First-principles data

Within GGA-PBEsol, the (11-20) surface of NiFe (P-6m2) (6.2 Å film) is found to have a vacuum work function of 4.4 eV.